{"compound": "SrMg2Rh2", "space_group": "I4/mmm, no. 139", "system": "Pb substituting for Mg, 1 of 10 replaced", "method": "SOGGA", "remark": "doubtful: it includes the strain energy of another functional's geometry", "ΔE_sub [eV]": -0.55}
{"compound": "NaAg3HfS4", "space_group": "P-43m", "system": "Ca substituting for Na, 1 in 4", "method": "DFT (PBEsol)", "ΔE_sub [eV]": -0.28}
{"compound": "HfPd4Al3", "space_group": "R-3m", "system": "Ta substituting for Hf, 1 in 4", "method": "optB88-vdW", "remark": "doubtful: it includes the strain energy of another functional's geometry", "ΔE_sub [eV]": 1.45}
{"compound": "AgS2", "space_group": "Cc", "system": "Te substituting for S (site 4 of 4), 1 in 24", "method": "DFT (LDA)", "remark": "doubtful: it includes the strain energy of another functional's geometry", "ΔE_sub [eV]": 0.63}
{"compound": "Zr2Pd2InSb", "space_group": "I-42d, no. 122", "system": "Co substituting for Pd, 1 of 8 replaced", "method": "DFT (PBEsol)", "ΔE_sub [eV]": 0.85}
{"compound": "orthorhombic calcium metagermanate perovskite", "system": "Se substituting for O (4-fold site), 1 of 24 replaced", "method": "hybrid DFT (HSE06)", "ΔE_sub [eV]": 6.21}
{"compound": "cubic BaFeO3", "system": "Ta substituting for Ba, 1 of 8 replaced", "method": "hybrid DFT (HSE06)", "remark": "doubtful: it includes the strain energy of another functional's geometry", "ΔE_sub [eV]": -2.05}
{"compound": "ScRhGe", "space_group": "Pnma, no. 62", "system": "Hf substituting for Sc, 1 of 8 replaced", "method": "WC", "remark": "doubtful: it includes the strain energy of another functional's geometry", "ΔE_sub [eV]": 0.38}